{"compound": "monoclinic Mo6Nb2W(110) slab", "space_group": "C2/m", "system": "8.4 Å thick", "method": "HSE03", "work function [eV]": 3.95}
{"compound": "tetragonal AgTa8", "space_group": "I4/mmm", "system": "substitutional indium impurity at the silver site, site fraction 1/5", "method": "r²SCAN", "density of states within about 0.4 eV of the Fermi level [states/eV per atom]": 0.865}
{"compound": "cubic Cu2P", "space_group": "Fm-3m", "method": "r2SCAN+D3(BJ)", "density of states within about 0.2 eV of the Fermi level [states/eV per atom]": 0.374, "mean Fermi velocity [10⁵ m/s]": 8.061}
{"compound": "Sc5Si3", "space_group": "P63/mcm", "method": "SOGGA", "density of states within about 0.4 eV of the Fermi level [states/eV per atom]": 0.702}